Computed values

compound, symmetry, case, functional, remark, result
(2×1)-reconstructed Si₀.₅Ge₀.₅(100) surface with each dimer atom terminated by one hydrogen atom, -, "etch step (*Ge)2(*SiH)GeH + O(g) → (*Ge)2(*SiH)Ge• + OH(g) (O• taking H), 1.22 nm² surface cell", rev-vdW-DF2//r²SCAN+rVV10, not checked against measurements; a structure isn't fully relaxed; one random arrangement of the alloy; other bonds change too, energy change on forming the adsorbed products from the separated reactants -4.11 eV; desorption energy E_des of the volatile product 2.50 eV
free pair of neutral sulfur and rubidium atoms, -, "lowest-energy state found, classical scattering from the repulsive branch, as a function of c.m. collision energy", scalar-relativistic LDA, not checked against measurements, momentum-transfer cross section at 100 eV 4.00 Å²; momentum-transfer cross section at 300 eV 2.35 Å²; momentum-transfer cross section at 1000 eV 1.12 Å²; momentum-transfer cross section at 3000 eV 0.531 Å²
silver interstitial in amorphous Na₂Si₂O₅, -, "defect charge 0, energetically preferred site of each cell, arithmetic mean over cells", DFT (r2SCAN), this method missed its lab check; a learned potential made the glass, nearest-neighbor distance of Ag 2.33 Å
molybdenum, Im-3m, under hydrostatic tension, DFT (r2SCAN), -, "σ_hyd (tensile, mean linear strain 0.8%) 6.17 GPa; σ_hyd (tensile, mean linear strain 2%) 14.2 GPa; σ_hyd (tensile, mean linear strain 4%) 24.9 GPa"
"NH₂/β-Mo₂N(001) adsorption system, bare surface", -, 0.69 intact molecules per nm², RPBE, "the surface is metastable, as it has a lower form", minimum N-Mo distance between adsorbate N and surface Mo 2.22 Å
underdense amorphous InGaZnO₄ of density 5.53 g/cm³, -, "O atom (bonded to 2 In and 1 Zn; 3.13 Å from the defect) at interstitial H (charge -1; as H on metal; nearest metals Zn at 1.8 Å, In at 1.9 Å, Zn at 2.5 Å, Ga at 2.8 Å and In at 3.1 Å)", DFT (r2SCAN), such values missed their lab check; a learned potential made the glass; usually not the lowest form at this charge, ¹⁷O quadrupole coupling C_Q (eQV_zz/h) 4.82 MHz; quadrupolar asymmetry parameter ηQ 0.56
gaseous WF3(NH2)⁺, -, "doublet, cation of: amidotrifluorotungsten", ωB97X-D3(BJ), -, Hirshfeld spin density on the amido ligand 0.04
gaseous GaClI2⁺, -, "doublet, cation of: chlorodiiodogallium", ωB97X-D3(BJ), -, zero-point energy EZP 0.077 eV
EBCHDRu/NH₃ thermal ALD process for Ru on Ru(0001), -, "doses: 10 Pa for 2 s then 100 Pa for 10 s, with 5 s purges, PhEt: ethylbenzene, chd: 1,3-cyclohexadiene", a mean-field microkinetic model on r²SCAN+rVV10//rev-vdW-DF2 (worse than guessing on published processes), "this model missed its lab check; the model has no sink for the precursor's carbon, so any that stays limits growth; no growth of Ru, with solid C favoured; that may be false, as this functional puts deposition too far uphill; not yet steady", net Ru GPC at 100 °C 0.00 atoms/nm²
C15 Al2Sc, Fd-3m, -, DFT-PBEsol, not checked against measurements, "Drude plasma frequency squared, (ħω_p,D)² 15.7 eV²"
reaction TiI4* + Si* → TiI3* + SiI* on Si-terminated C54-TiSi2(111), -, -, RPBE//rev-vdW-DF2, the surface itself rearranges, transition-state energy relative to the separately adsorbed reactants 0.35 eV
clean Ru(0001) vs. amorphous SiO₂ with 4.1 OH/nm², -, "initial uptake of (1-ethyl-1,4-cyclohexadiene)(ethylbenzene)ruthenium after the inhibitor acetylacetone (enol) (100 Pa; a full layer wherever it stays), precursor pressure at the surface 10 Pa", transition-state theory on optB88-vdW//r²SCAN+rVV10 (no better than guessing on published processes), "r2SCAN+rVV10 missed its lab check on sticking probabilities; first steps on ideal surfaces, not a film's selectivity; one patch of a glass that a learned potential made; the limits are for a further step that takes 1 s or no time; the reference surface relaxed to a lower form; the slab has a lower form; this approach missed its lab check on selectivity; uptake on Ru(0001) is rough; uptake on SiO2 is rough", "lower bound on log10 of the ratio of uptake rates, Ru(0001) to SiO₂, at 250 °C -17.5; lower bound on log10 of the ratio of uptake rates, Ru(0001) to SiO₂, at 350 °C -15.3; maximum log10 ratio of uptake rates, Ru(0001) over SiO₂, at 250 °C (upper bound) -12.9; maximum log10 ratio of uptake rates, Ru(0001) over SiO₂, at 350 °C (upper bound) -9.4"